| Crystal | System | Theory | Remark | Asymptotic reaction energy (separated reactants to separated products) [eV] |
|---|---|---|---|---|
| dangling bond on an N atom bonded to two Si, near Si<sub>3</sub>N<sub>4</sub>/polar-Al<sub>0.25</sub>Ga<sub>0.75</sub>N interfaces | 2.7 Å into the amorphous Si3N4 from interface 1, the metal face, (0001), of Al0.25Ga0.75N against Si3N4, total charge 0, reaction: N• + H2 → N-H + H | HSE06 | one path at one site in one model; the dangling bond's spin starts on another atom; not checked against measurements | -0.29 |
| a Ga dangling bond (backed by three N) near the interface of Al2O3 on Al0.25Ga0.75N(0001) | 0.9 Å into the Al0.25Ga0.75N from interface 1, the Ga face, (0001), of Al0.25Ga0.75N against Al2O3, total charge 0, reaction: Ga• + HF → Ga-F + H | r2SCAN+rVV10 | one path at one site in one model; not checked against measurements | 0.25 |